* CeSrNa2Cl8 [#10]: r2SCAN with spin–orbit coupling r2SCAN band gap with spin-orbit coupling 0.67 eV
* La2Ag2Ga [C2/m]: DFT (r2SCAN) formation enthalpy -0.39 eV atom⁻¹
* Sn2Ti5P2 [#64]: DFT (r2SCAN) electron occupation of the 3d subshell per titanium atom 3.1, band center ε_3d − EF of occupied Ti states -1.86 eV, electron occupation of the 5s subshell per tin atom 1.4, band center ε_5s − EF of occupied Sn states -7.81 eV, electron occupation of the 5p subshell per tin atom 3.0, band center ε_5p − EF of occupied Sn states -2.73 eV
* PdTlTeO6 [#163]: DFT (r2SCAN) Re εr at 633 nm wavelength 5.5, ε2 at 633 nm 2.5
* Au8Sb [#139]: DFT (r2SCAN) lightness (L*) 87, color coordinate a* 1, CIELAB b* 11, CIE 1976 a,b chroma 11
* SnN2F2 [#8]: r2SCAN+rVV10 shifted to the HSE06 gap long-wavelength index of refraction 1.63, clamped-ion dielectric permittivity ε(∞) 2.66, real part of the complex refractive index at 589 nm 1.66, long-wavelength Δn 0.099, double refraction for 589 nm light 0.104, Abbe coefficient 25
* RaTl2Br8 [#12]: r2SCAN+rVV10 m*_DOS (electrons) 0.45 mₑ, effective DOS Nc (T = 300 K) 7.5e+18 per cm³, CB1–CB2 separation 0.28 eV, hole effective mass mp* 1.5 mₑ, density of states effective mass of holes 3.5 mₑ, valence band effective density of states Nv at 300 K 1.6e+20 per cm³
* C10H10F2N6O6 [#14]: r2SCAN+rVV10 electric field gradient Vzz at F 28.9 ×10²¹ V/m², fluorine electric field gradient (EFG) asymmetry parameter 0.09
* Bi4AuRh [#123]: r2SCAN+rVV10 400–700 nm absorption cross section per volume of a sphere in water in the small-particle limit 13 μm²/μm³, 700–1350 nm absorption cross section per volume of a sphere in water in the small-particle limit 4.9 μm²/μm³
* SnIrRhLaP [#129]: DFT (r2SCAN) theoretical energy gap 0.00 eV
* ThGeSe [#139]: DFT (r2SCAN) ε2^inter(0.5 eV) 20, ε2^inter(0.75 eV) 3.5, ε2^inter(1 eV) 1.4, ε2^inter(1.25 eV) 3.9, ε2^inter(1.5 eV) 7.5, ε2^inter(2 eV) 7.0
* Ru4TiSr10O20 [#139], recoil-free γ-ray resonance absorption by ruthenium-99: DFT (r2SCAN) mean isomer shift δ with respect to metallic ruthenium -0.27 mm/s
* HfS3 [#11]: r2SCAN+rVV10 elastic constant C46 0.7 GPa
* PuBa2NaO6 [#225]: DFT (r2SCAN) energy above the ground-state hull 12 meV/atom, energy of cohesion 5.33 eV atom⁻¹, density ρ 6.84 g/cc, formation energy E_f calculated with spin–orbit coupling (SOC) -2.855 eV atom⁻¹
* PuLaNa2S4 [#10]: DFT (r2SCAN) formation enthalpy -2.03 eV atom⁻¹
* BaPdPtGa2 [I-4m2]: DFT (r2SCAN) formation enthalpy -0.78 eV atom⁻¹